First-principles data

crystal & symmetry & case & method & remark & result \\
\hline
Mn2LaSr2O7 & I4mm & neutral lanthanum monovacancy, calculated in a cell of 48 atoms & optPBE-vdW & - & spin polarization ratio near the Fermi energy 85.49 %; net μ_spin per cell 25 Bohr magnetons; maximum site-projected spin moment 2.790 Bohr magnetons \\
AlFe (001) surface & Imma & slab thickness = 16.3 Å & r²SCAN & - & spin polarization ratio near the Fermi energy -37.77 %; maximum site-projected spin moment 2.772 Bohr magnetons \\
AlGa5Mn6 (010) surface & Cmmm & slab thickness = 17.1 Å & HSE & doubtful & spin polarization ratio near the Fermi energy -29.34 % \\
NiAl2O4 & Fd-3m & Co substituting for Ni, 12.5% Co & GAM & - & spin polarization ratio near the Fermi energy -100 %; net μ_spin per cell 17 Bohr magnetons; maximum site-projected spin moment 2.601 Bohr magnetons \\
CuAg3Co3 (11-20) surface & R3m & slab thickness = 4.0 Å & r²SCAN & doubtful & spin polarization ratio near the Fermi energy -43.99 % \\